Computed values

NaAlO2 (P3121); r²SCAN; bulk elastic modulus: 81 GPa
I2Mo2Se (P1), non-spin-polarized; r²SCAN; atomic volume: 29.6 Å³ per atom
BrCY2 (P63/mmc); r²SCAN; shear modulus G: 52 GPa; Young's modulus: 127 GPa
AlLiOsSi (F-43m); PBE; atomic volume: 13.1 Å³ per atom
BrO3Rb (R3m); r²SCAN; crystal density: 3.94 g/cm3; cohesive energy (E_coh): 2.80 eV per atom
YOBr (P4/nmm); optB86b-vdW; calculated monolayer Eg,dir − Eg: 0.00 eV; IP of the freestanding monolayer: 7.32 eV; vacuum potential step across an isolated monolayer: 0.00 eV; calculated Eg(monolayer) − Eg(bulk): 0.28 eV; net magnetic moment per unit area of a freestanding monolayer: 0 μB per nm²
CeB6 (Pm-3m); r²SCAN; formation energy: -0.59 eV per atom; vs observed: formation enthalpy -81 kcal/mol (298 K)
LiSe2Y (P63mc); PBE; formation energy: -1.71 eV per atom
VReCl6 (Pnnm); PBE+U; maximum local magnetic moment: 2.26 μ_B; Js: 0.00 T; energy by which FM order is favored over the best competing order: -139 meV per magnetic atom
BaBe2P2 (P-3m1); r2SCAN+rVV10; atomic volume: 18.7 Å³ per atom
Br3MoSe (C2/m); r2SCAN+rVV10; net magnetic moment μ: 0.00 μB per atom
Cl6Cs2KTl (Fm-3m); HSE06; calculated smallest direct gap: 3.80 eV